## Mg5CdHg2Se8 (Cm)
HSE06 hybrid DFT results
crystal density: 4.790 g cm⁻³
average nearest-neighbour interatomic distance: 2.596 Å
a-axis lattice constant: 27.87 Å
length of lattice vector b: 4.277 Å
length of lattice vector c: 7.398 Å
lattice parameter β (conventional cell): 95.03 deg

## MgTiRhPt (P-42m)
r2SCAN meta-GGA results
crystal density: 10.15 g cm⁻³
average nearest-neighbour interatomic distance: 2.626 Å
a-axis lattice constant: 6.312 Å
length of lattice vector c: 6.076 Å
mean bond length at the Ti site for 14-fold coordination: 2.872 Å

## Li2SrPH (Cmcm)
DFT (PBEsol) results
crystal density: 2.812 g cm⁻³
average nearest-neighbour interatomic distance: 2.194 Å
a-axis lattice constant: 4.093 Å
length of lattice vector b: 10.86 Å
mean bond length at the P site for 6-fold coordination: 2.508 Å

## Nb2CN (Imm2)
r2SCAN meta-GGA results
crystal density: 7.869 g cm⁻³
average nearest-neighbour interatomic distance: 2.228 Å
a-axis lattice constant: 3.003 Å
length of lattice vector b: 5.721 Å
length of lattice vector c: 5.203 Å
mean bond length at the N site for 6-fold coordination: 2.249 Å

## Ce4Cu4O4Te3S (I4mm)
DFT (PBEsol) results
crystal density: 7.496 g cm⁻³
average nearest-neighbour interatomic distance: 2.397 Å
a-axis lattice constant: 5.673 Å
length of lattice vector c: 17.81 Å
mean bond length at the Te site for 4-fold coordination: 2.629 Å
mean bond length at the S site for 4-fold coordination: 2.360 Å

## La4Cu8As5P (C2)
r2SCAN meta-GGA results
crystal density: 6.972 g cm⁻³
average nearest-neighbour interatomic distance: 2.540 Å
length of lattice vector b: 20.28 Å
length of lattice vector c: 5.889 Å
lattice parameter β (conventional cell): 90.25 deg

## Co6Al5Ga3 (Pm)
r2SCAN meta-GGA results
crystal density: 6.536 g cm⁻³
average nearest-neighbour interatomic distance: 2.404 Å
a-axis lattice constant: 6.807 Å
length of lattice vector b: 3.997 Å
length of lattice vector c: 6.926 Å
lattice parameter β (conventional cell): 109.9 deg

## WMoNbC3 (Pm)
r2SCAN meta-GGA results
crystal density: 10.51 g cm⁻³
average nearest-neighbour interatomic distance: 2.203 Å
mean bond length at the Nb site for 6-fold coordination: 2.253 Å